Simulation summary

| Formula | Space group | Case | Functional | Remark | Result |
|---|---|---|---|---|---|
| isolated Ir atom on substrate-free 1H-WS2 single layer with a through-thickness S divacancy, one S atom missing from each face at the same lateral site | - | - | RPBE on r²SCAN+rVV10 geometries | not checked against measurements; leaving the opening costs more | out-of-plane migration barrier through the layer from the landing site 2.72 eV |
| an adatom of F on free-standing monolayer 2H-MoSe2 | - | - | HSE06 | such sites, shapes and spins missed their lab check | vertical height of F above the outermost atomic layer of the monolayer, charge state 0 1.73 Å; Bader (QTAIM) charge of the F atom, q = 0 -0.61 e; spin magnetic moment per supercell, charge state -1 0.0 μB; nearest-neighbour F–Se distance in charge state -1 2.52 Å; vertical height of F above the outermost atomic layer of the monolayer, charge state -1 1.70 Å; Bader (QTAIM) charge of the F atom, q = -1 -0.78 e |
| amorphous phase of In-Ga-Zn-O with 10:1:1 cation stoichiometry | - | In atom (bonded to 6 O; 3.64 Å from the defect) at interstitial H (charge +1; as a hydroxyl; nearest metals Ga at 2.4 Å, In at 2.6 Å, In at 2.9 Å, In at 3.1 Å and In at 3.3 Å) | LAK on r²SCAN geometries | such values missed their lab check, which had only other elements; a learned potential made the glass; includes a lasting rearrangement of the glass | C_Q(¹¹⁵In) 177 MHz |
| CuAl2 | I4/mcm | interstitial He, most stable site, He next to 2 Al, host Al displaced off the lattice sites | r2SCAN | - | shortest He-Al interatomic distance 2.05 Å; distance from He to the nearest ideal Al lattice site (vacant) 1.35 Å |
| hydroxylated α-Al2O3(0001) surface (15.3 bridging OH nm⁻²) | - | reaction O-H* + SiCl4 → O-SiCl3* + HCl (first ligand exchange), 1.37 nm² cell | HSE06-D3(BJ)//r²SCAN+rVV10 | r2SCAN+rVV10 missed its lab check on barriers | activation energy from the adsorbed state 0.77 eV; ETS relative to separated reactants 0.20 eV; overall activation energy, largest rise from any state to a later one, with desorption included 0.77 eV |
| amorphous phase of In-Ga-Zn-O with 2:1:1 cation stoichiometry | - | In atom (bonded to 5 O; 2.64 Å from the defect) at an O vacancy holding one H (charge -1; as H on metal; the missing O was bonded to 1 In, 1 Ga and 1 Zn; nearest metals In at 2.2 Å, In at 2.6 Å, Ga at 3.3 Å, Zn at 3.6 Å and Ga at 3.8 Å) | LAK on r²SCAN geometries | such values missed their lab check, which had only other elements; a learned potential made the glass; it may ionize in a larger cell; metals trap two of the electrons, and in HSE06 such forms are almost never as stable as charge +1; includes a lasting rearrangement of the glass | C_Q(¹¹⁵In) -243 MHz |
| SiO2/Si(001) interface (model 2) | - | Si dangling bond (backed by three Si, a centre of the Pb family) near the interface, 1.2 Å into the Si from interface 2, total charge 0, reaction: Si• + H2 → Si-H + H | r²SCAN+rVV10 | one path at one site in one model; the released atom ends up bonded, not free; the same calculation in HSE06 missed its lab check | initial-state energy relative to the isolated neutral dangling bond and gas-phase H2 0.20 eV; energy of the transition state with respect to the neutral dangling bond plus free H2 0.65 eV; final-state energy relative to the isolated neutral dangling bond and gas-phase H2 0.12 eV; reaction energy referenced to isolated reactants, with the products fully separated 1.23 eV |
| Br + Mo system (two neutral atoms in free space) | - | lowest electronic state found, head-on collision, by centre-of-mass energy | scalar-relativistic Hartree-Fock | not checked against measurements | r_min at 1000 eV 0.634 Å; r_min at 3000 eV 0.4568 Å |